{"compound": "Pd₁₂Sc₃Sb", "space_group": "#123", "system": "neutral Pd vacancy (V_Pd) (site 2 of 5), supercell size: 32 atoms", "method": "r²SCAN", "mean outward shift of the defect site's first shell of neighbours [Å]": -0.046, "largest shift of a host atom [Å]": 0.082}
{"compound": "Pt₄Ti₃Si₄", "space_group": "#12", "system": "neutral Pt antisite on the Ti site (Pt_Ti) (13-fold site), supercell size: 33 atoms", "method": "r²SCAN", "mean outward shift of the defect site's first shell of neighbours [Å]": 0.016, "largest shift of a host atom [Å]": 0.191}
{"compound": "Ga2Al5PAs6", "space_group": "Cm", "system": "neutral Ga-on-Al antisite (site 5 of 5), 28-atom cell", "method": "HSE06", "mean outward shift of the defect site's first shell of neighbours [Å]": 0.004, "largest shift of a host atom [Å]": 0.004}
{"compound": "RhPt2", "space_group": "I4/mmm", "system": "neutral Rh vacancy, 27-atom cell", "method": "r²SCAN", "mean outward shift of the defect site's first shell of neighbours [Å]": -0.060, "largest shift of a host atom [Å]": 0.077}
{"compound": "CuNaRbP", "space_group": "#11", "system": "neutral Rb antisite on the Na site (Rb_Na), supercell size: 32 atoms", "method": "r²SCAN", "mean outward shift of the defect site's first shell of neighbours [Å]": 0.053, "largest shift of a host atom [Å]": 0.263}
{"compound": "Mn₁₂La", "space_group": "#139", "system": "neutral Mn vacancy (V_Mn) (10-fold site), supercell size: 26 atoms", "method": "PBEsol", "remark": "doubtful", "mean outward shift of the defect site's first shell of neighbours [Å]": -0.046, "largest shift of a host atom [Å]": 0.158}
{"compound": "AuAgRb₂H₆", "space_group": "#139", "system": "neutral Rb vacancy (V_Rb), supercell size: 40 atoms", "method": "r²SCAN", "mean outward shift of the defect site's first shell of neighbours [Å]": 0.090, "largest shift of a host atom [Å]": 0.143}
{"compound": "Al₂CuMo", "space_group": "#123", "system": "neutral Cu vacancy (V_Cu), supercell size: 32 atoms", "method": "r²SCAN", "mean outward shift of the defect site's first shell of neighbours [Å]": -0.004, "largest shift of a host atom [Å]": 0.019}